DFT results

With HSE06 hybrid DFT, we obtain for GaCu2Ag [P4/mmm] (remark: doubtful: it relaxed to a cell whose proportions differ from the given one's by over 8%) a volume of 14.2 Å³/atom. Calculations on CuYCaSi [F-43m] with HSE06 hybrid DFT yield a volume of 21.8 Å³/atom. Calculations on SnCuY [P4/nmm] with HSE06 hybrid DFT yield a volume of 22.1 Å³/atom. With r2SCAN meta-GGA, we obtain for ScTa2 [Fd-3m] a volume of 20.5 Å³/atom. Calculations on Sc2MgO4 [Fd-3m] with rigid-ion Morse (force field) yield a volume of 12.0 Å³/atom. With r²SCAN+D3(BJ), we obtain for Sn2ZrSe4Te2 [P3m1] ((0001) in-plane biaxial strain of +0.75%) a volume of 28.2 Å³/atom. Calculations on CuPdHf2 [P4/mmm] with rMS-RPBEl yield a volume of 17.3 Å³/atom. With TM, we obtain for CuAu2 [I4/mmm] a volume of 15.2 Å³/atom.